Computed values

Calculations on ordered Ga0.4Al0.6N in R3m, #160 with PBEsol yield a CBM effective mass of 0.24 m₀.
With mTASK, we obtain for NaAcPb2Se2S2 in Imm2, #44 a CBM effective mass of 0.21 m₀.
Calculations on the strontium calcium magnesium phosphide SrCaMgP2 in Cmc21, #36 with HSE06 yield a CBM effective mass of 0.35 m₀.
With r2SCAN+D3(BJ)-ATM, we obtain for the potassium silver gold selenide KAgAu2Se2 in C2/m, #12 a CBM effective mass of 0.33 m₀.
Calculations on Li2Sr2BrCl5 in P1, #1 with PBEsol yield a CBM effective mass of 0.40 m₀.
With PBEsol, we obtain for CsRbH2Te2 in Pm a CBM effective mass of 0.44 m₀.
Calculations on BeZnSi2P4 in I-4, #82 with HSE06 yield a CBM effective mass of 0.38 m₀.
With PBEsol, we obtain for CaAg2SiSeS3 in P1, #1 (remark: doubtful: the gap is so narrow that the bands may be inverted) a CBM effective mass of 0.24 m₀.
Calculations on Cd4Al2AsPN8 in Pm, #6 with r²SCAN yield a CBM effective mass of 0.24 m₀.
With LDA, we obtain for Al4TeSeS2Br4 in P1, #1 (remark: doubtful) a CBM effective mass of 0.47 m₀.
Calculations on ordered Al0.25Ga0.75S in C2, #5 with PBEsol yield a CBM effective mass of 0.31 m₀.
With r²SCAN, we obtain for the lanthanum yttrium oxide La5YO9 in P31m, #157 a CBM effective mass of 1.28 m₀.
Calculations on Na2HgSiS4 in I-42m, #121 with PBEsol yield a CBM effective mass of 0.24 m₀.
With rSCAN, we obtain for CaLaAgTe3 in P21/m a CBM effective mass of 0.42 m₀.
Calculations on the cesium beryllium arsenide CsBeAs in P4/nmm, #129 with HSE06 yield a CBM effective mass of 0.25 m₀.
With PBEsol, we obtain for Li2TeO3 (lithium tellurite) in P321, #150 a CBM effective mass of 1.30 m₀.
With r2SCAN+D3(BJ), we obtain for the zinc platinum oxide ZnPtO3 in R3c, #161 a CBM effective mass of 1.05 m₀.
With r²SCAN, we obtain for Bi2AsSe2 in C2/m (remark: doubtful: the gap is so narrow that the bands may be inverted) a CBM effective mass of 0.19 m₀.
Calculations on N4S5 in P21, #4 with TASK yield a CBM effective mass of 1.45 m₀.
With r²SCAN, we obtain for RbBeP in P63/mmc a CBM effective mass of 0.37 m₀.
With PBEsol, we obtain for K2MoOBr5 in I4mm, #107 (remark: doubtful) a CBM effective mass of 1.24 m₀.
Calculations on Cd2BeSSe2 in P3m1, #156 with AM05 yield a CBM effective mass of 0.12 m₀.
With PBEsol, we obtain for GaAl2AsP2 in Cm (remark: doubtful) a CBM effective mass of 0.33 m₀.
With PBEsol, we obtain for In5AlP4As2 in P3m1, #156 (remark: doubtful: the gap is so narrow that the bands may be inverted) a CBM effective mass of 0.04 m₀.